Calculations on tetragonal Ir4SiP (P4/mmm) with r²SCAN yield an unscreened free-carrier plasma energy ħω_p of 8.46 eV, a lowest plasmon excitation energy of 22.67 eV, a Q_LSP (−ε′/ε″) at 633 nm of 1.7, an opaque-surface solar absorptance α_sol of 27 %, a visible light transmittance of a 10 nm film of 51 % and a spectral extent of optical hyperbolicity of 0.00 eV. With r²SCAN, we obtain for LaCo2Cu (R-3m) an unscreened free-carrier plasma energy ħω_p of 3.31 eV, a minimum principal-axis bare plasma energy ħω_p,min of 2.46 eV, a lowest plasmon excitation energy of 9.66 eV, a Q_LSP (−ε′/ε″) at 633 nm of 0.10, an opaque-surface solar absorptance α_sol of 40 % and a visible light transmittance of a 10 nm film of 24 %. Calculations on orthorhombic Zr3Cu9Al2 (Immm) with r²SCAN yield an unscreened free-carrier plasma energy ħω_p of 3.48 eV, a minimum principal-axis bare plasma energy ħω_p,min of 3.01 eV, a lowest plasmon excitation energy of 14.62 eV, a Q_LSP (−ε′/ε″) at 633 nm of 0.30, an opaque-surface solar absorptance α_sol of 37 % and a visible light transmittance of a 10 nm film of 29 %. With r²SCAN, we obtain for tetragonal CaRhP (I41md) an unscreened free-carrier plasma energy ħω_p of 3.35 eV, a minimum principal-axis bare plasma energy ħω_p,min of 3.16 eV, a lowest plasmon excitation energy of 15.70 eV, a Q_LSP (−ε′/ε″) at 633 nm of 0.21, an opaque-surface solar absorptance α_sol of 45 % and a visible light transmittance of a 10 nm film of 32 %. Calculations on tetragonal Sr5Pd2In (I4/mcm) with r²SCAN yield an unscreened free-carrier plasma energy ħω_p of 1.91 eV, a lowest plasmon excitation energy of 9.12 eV, a Q_LSP (−ε′/ε″) at 633 nm of 0.35, an opaque-surface solar absorptance α_sol of 44 %, a visible light transmittance of a 10 nm film of 37 % and a spectral extent of optical hyperbolicity of 0.00 eV. With r²SCAN, we obtain for Cu2ZnGa (Fm-3m) an unscreened free-carrier plasma energy ħω_p of 8.66 eV, a lowest plasmon excitation energy of 14.11 eV, a Q_LSP (−ε′/ε″) at 633 nm of 0.13, an opaque-surface solar absorptance α_sol of 28 %, a visible light transmittance of a 10 nm film of 15 % and an interband ε2 averaged over 800–2500 nm of 4.0. With r²SCAN, we obtain for orthorhombic Pd3Te2 (Ibam) an unscreened free-carrier plasma energy ħω_p of 4.21 eV, a minimum principal-axis bare plasma energy ħω_p,min of 3.59 eV, a lowest plasmon excitation energy of 16.48 eV, a Q_LSP (−ε′/ε″) at 633 nm of 0.44, an opaque-surface solar absorptance α_sol of 38 % and a visible light transmittance of a 10 nm film of 34 %. With r²SCAN, we obtain for Zr3GeB (Cmcm) an unscreened free-carrier plasma energy ħω_p of 3.01 eV, a minimum principal-axis bare plasma energy ħω_p,min of 2.36 eV, a lowest plasmon excitation energy of 17.51 eV, an opaque-surface solar absorptance α_sol of 49 %, a visible light transmittance of a 10 nm film of 32 % and a spectral extent of optical hyperbolicity of 0.00 eV. With r²SCAN, we obtain for monoclinic Ca4MgIn (C2/m) an unscreened free-carrier plasma energy ħω_p of 3.96 eV, a minimum principal-axis bare plasma energy ħω_p,min of 2.84 eV, a lowest plasmon excitation energy of 9.64 eV, a Q_LSP (−ε′/ε″) at 633 nm of 1.7, an opaque-surface solar absorptance α_sol of 30 % and a visible light transmittance of a 10 nm film of 54 %. With r²SCAN, we obtain for LaMgPd2Ge2 (P-3m1) an unscreened free-carrier plasma energy ħω_p of 5.08 eV, a minimum principal-axis bare plasma energy ħω_p,min of 4.17 eV, a lowest plasmon excitation energy of 14.37 eV, a Q_LSP (−ε′/ε″) at 633 nm of 0.17, an opaque-surface solar absorptance α_sol of 44 % and a visible light transmittance of a 10 nm film of 45 %. With r²SCAN, we obtain for tetragonal ordered Ga0.8Al0.2 (P4/mmm) an unscreened free-carrier plasma energy ħω_p of 8.79 eV, a minimum principal-axis bare plasma energy ħω_p,min of 8.29 eV, a lowest plasmon excitation energy of 13.78 eV, a Q_LSP (−ε′/ε″) at 633 nm of 2.0, an opaque-surface solar absorptance α_sol of 15 % and a visible light transmittance of a 10 nm film of 15 %. Calculations on orthorhombic ordered Hf0.625Zr0.375 (Pmm2) with r²SCAN yield an unscreened free-carrier plasma energy ħω_p of 3.84 eV, a minimum principal-axis bare plasma energy ħω_p,min of 3.48 eV, a lowest plasmon excitation energy of 9.14 eV, an opaque-surface solar absorptance α_sol of 40 %, a visible light transmittance of a 10 nm film of 16 % and a spectral extent of optical hyperbolicity of 0.00 eV. Calculations on Zr2TiInC (P4/mmm) with r²SCAN yield an unscreened free-carrier plasma energy ħω_p of 2.91 eV, a minimum principal-axis bare plasma energy ħω_p,min of 2.85 eV, a lowest plasmon excitation energy of 15.91 eV, an opaque-surface solar absorptance α_sol of 52 %, a visible light transmittance of a 10 nm film of 20 % and a spectral extent of optical hyperbolicity of 0.00 eV. With r²SCAN, we obtain for monoclinic Ca3Ga4Ge4 (C2/m) an unscreened free-carrier plasma energy ħω_p of 3.40 eV, a minimum principal-axis bare plasma energy ħω_p,min of 2.31 eV, a lowest plasmon excitation energy of 13.83 eV, an opaque-surface solar absorptance α_sol of 48 %, a visible light transmittance of a 10 nm film of 22 % and a spectral extent of optical hyperbolicity of 0.00 eV. With r²SCAN, we obtain for tetragonal TaAuAl (P4/nmm) an unscreened free-carrier plasma energy ħω_p of 4.69 eV, a minimum principal-axis bare plasma energy ħω_p,min of 2.97 eV, a lowest plasmon excitation energy of 17.30 eV, an opaque-surface solar absorptance α_sol of 43 %, a visible light transmittance of a 10 nm film of 19 % and a spectral extent of optical hyperbolicity of 0.00 eV. Calculations on tetragonal Sr2Pt4Ge3P (P-4m2) with r²SCAN yield an unscreened free-carrier plasma energy ħω_p of 4.57 eV, a minimum principal-axis bare plasma energy ħω_p,min of 1.96 eV, a lowest plasmon excitation energy of 15.34 eV, a Q_LSP (−ε′/ε″) at 633 nm of 0.58, an opaque-surface solar absorptance α_sol of 39 % and a visible light transmittance of a 10 nm film of 38 %.